CuGaSe2(101)/ZnSnP2(101) junction, coincidence cell 2 by r²SCAN+rVV10 → work of separation 1.17 J/m², shortest distance across 2.17 Å, interface dipole 0.04 eV
LaPt2(111)/GaSe(0001) (P6_3/mmc) junction by r²SCAN+rVV10 → shortest distance across 2.45 Å, interface dipole -1.76 eV
amorphous SiO2/largely crystalline HfO2 with a mixed oxide layer of 50% Dy and 50% Ta by r²SCAN with HSE06's opening (remark: a learned potential made the glass; 4f levels left out) → theoretical slab gap 4.818 eV
Sr-terminated SrZrO3(101) with an In(101) overlayer by r²SCAN+rVV10 with HSE06 band edges → electron barrier 1.52 eV